Computed values

## Mg2SiGeO6 (space group C2/m)
LDA results
remark: doubtful: it includes the strain energy of another functional's geometry
energy of mixing from MgSiO3 and MgGeO3 in the Cmcm structure: 9.544 meV/atom